Calculated properties

Calculations on neutral interstitial I (Iᵢ) in RbFeO₆I in P312, trigonal (supercell size: 27 atoms) with PBEsol yield a cell spin magnetic moment of 5.085 μB and a max. atomic spin moment m_s of 1.519 μB.
With PBEsol, we obtain for LaGaSe2 in Pm (remark: doubtful) a low-frequency dielectric constant of 24.6.
With PBEsol, we obtain for a Ca substitutional on Cu (CaCu) (site 2 of 3) in Cu₂C₃S₃ in P1̄, triclinic (1 in every 8 substituted) a density of states within about 0.4 eV of the Fermi energy of 0.252 states/eV per atom.
Calculations on Ti3Ni4Ge2Sn2 in Immm with r2SCAN yield a density of states within about 0.4 eV of the Fermi energy of 0.674 states/eV per atom.
Calculations on a W substitutional on Pt (WPt) in PtCoO₂ delafossite (1 in every 7 substituted) with r2SCAN yield a substitution energy E_sub of 0.15 eV.
With r2SCAN, we obtain for Pt₅Au (110) in P4/mmm, tetragonal (slab thickness = 5.9 Å) (remark: doubtful) a density of states within about 0.2 eV of the Fermi energy of 1.454 states/eV per atom.
With HSE06, we obtain for the (110) surface of Nb8Ir in I4/mmm (13.7 Å film) a calculated bandgap energy of 0.00 eV.
Calculations on Co₃CuAl₃ in Cm, monoclinic with HSE06 yield a density of states within about 0.4 eV of the Fermi energy of 0.309 states/eV per atom, a spin polarization P close to the Fermi level of -18.54 % and a max. atomic spin moment m_s of 2.091 μB.